{"formula": "Si(100)-(2×1) with H-Si-Si-H surface dimers (one H per dimer atom)", "case": "reaction Si-H* + MoCl5 → Si-Cl* + MoHCl4, lateral cell area: 1.18 nm²", "xc": "optB88-vdW//r2SCAN+rVV10", "remark": "not checked against measurements", "E(adsorbed products) − E(separated reactants) [eV]": -0.65, "ΔE_r for non-interacting reactants going to non-interacting products [eV]": -0.14, "byproduct desorption energy, E_des [eV]": 0.51}
{"formula": "reaction Ru(Me-amd)(CO)2* → Ru(Me-amd)(CO)* + CO* on Ru(0001)", "case": "Me-amd: N,N'-dimethylacetamidinate", "xc": "r2SCAN+rVV10//rev-vdW-DF2", "remark": "this method puts whole depositions too far uphill", "Δ_rE for separately adsorbed species [eV]": 0.01}
{"formula": "OH- and NH-terminated β-Si₃N₄(0001) (6.0 OH/nm², 6.0 NH/nm²)", "case": "reaction O-H* + Ru(EtCp)2 → O-Ru(EtCp)* + EtCpH (Ru(EtCp)2 = bis(ethylcyclopentadienyl)ruthenium) at a full inhibitor layer of (dimethylamino)trimethylsilane (bound by SiMe3(NMe2) + H* → SiC3H9* + C2H7N; 2.0 per nm²), lateral cell area: 1.50 nm²", "xc": "ωB97M-V//r2SCAN+rVV10", "remark": "not checked against measurements; the slab has a lower form", "E(adsorbed products) − E(separated reactants) [eV]": 2.52, "ΔE_r for non-interacting reactants going to non-interacting products [eV]": 2.66}
{"formula": "SiHOH* dissociation to SiOH* + H* at the (321) surface of molybdenum", "xc": "RPBE//rev-vdW-DF2", "remark": "not checked against measurements", "Δ_rE for separately adsorbed species [eV]": -0.38}
{"formula": "Cu native-oxide surrogate, Cu₂O(100) with 5.6 bridging OH per square nanometer", "case": "reaction [C2H5O]* + MoCl5 → Cl* + [C2H5O]MoCl4 at a full inhibitor layer of ethanol (bound by EtOH + OH* → C2H5O* + H2O; 5.6 per nm²), lateral cell area: 1.43 nm²", "xc": "r2SCAN+rVV10", "remark": "not checked against measurements; other bonds change too", "E(adsorbed products) − E(separated reactants) [eV]": -1.45, "ΔE_r for non-interacting reactants going to non-interacting products [eV]": -0.92}
{"formula": "amorphous SiO2 with 4.1 OH per nm²", "case": "reaction O-[C3H9Si]* + HfCp2Cl2 → O-Hf(C5H5)2Cl* + [C3H9Si]Cl (HfCp2Cl2 = dichlorobis(cyclopentadienyl)hafnium) at a full inhibitor layer of (dimethylamino)trimethylsilane (bound by SiMe3(NMe2) + H* → SiC3H9* + C2H7N; 2.8 per nm²), less one molecule per cell,, 1.45 nm² cell", "xc": "HSE06-D3(BJ)//r2SCAN+rVV10", "remark": "not checked against measurements; one patch of a glass that a learned potential made; the slab has a lower form", "E(adsorbed products) − E(separated reactants) [eV]": 0.89, "ΔE_r for non-interacting reactants going to non-interacting products [eV]": -0.19}
{"formula": "reaction Al(CH3CH(CH2)CH3)3Cl* + Ni(tmeda)Cl* → Ni(CH3CH(CH2)CH3)(tmeda)Cl* + Al(CH3CH(CH2)CH3)2Cl* on Al/Ni-terminated NiAl(110)", "case": "tmeda: tetramethylethylenediamine", "xc": "r2SCAN+rVV10//rev-vdW-DF2", "remark": "this method puts whole depositions too far uphill", "Δ_rE for separately adsorbed species [eV]": 0.20}
{"formula": "splitting of chemisorbed SiF₄ into adsorbed SiF₃ and a fluorine adatom on Si-terminated TaSi₂(10-12)", "xc": "rev-vdW-DF2", "remark": "not checked against measurements", "Δ_rE for separately adsorbed species [eV]": -0.28}
{"formula": "CH₂CHC* dissociation to CHCHC* + H* at the (111) surface of nickel", "xc": "optB88-vdW//rev-vdW-DF2", "remark": "not checked against measurements", "Δ_rE for separately adsorbed species [eV]": 0.04}
{"formula": "Ti(NH₃)F₂(a) → TiF₂(a) + NH₃(a), TiN(100), N/Ti termination", "xc": "RPBE//rev-vdW-DF2", "remark": "this method puts whole depositions too far uphill", "Δ_rE for separately adsorbed species [eV]": 0.31}
{"formula": "dissociation of adsorbed cyclo[C(CH₂CH₃)CH₂CH₂CH₂CH₂] into cyclo[C(CH₂CH₃)CH₂CH₂CH₂CH]* and H* on Al/Ir-terminated IrAl(110)", "xc": "r2SCAN+rVV10//rev-vdW-DF2", "remark": "not checked against measurements", "Δ_rE for separately adsorbed species [eV]": -0.93}
{"formula": "CCHCHCHCCHCHC(a) → CCHCHCHC(a) + CHCHC(a) on nitrogen-precovered rhodium (111) at 4.0 N nm⁻²", "case": "simulation cell of 1.01 nm² in the surface plane", "xc": "r2SCAN+rVV10//rev-vdW-DF2", "remark": "not checked against measurements; the layer rearranges into a higher form than its reference, and a lower one may exist; the slab's lower magnetic state isn't used", "Δ_rE for separately adsorbed species [eV]": 0.26}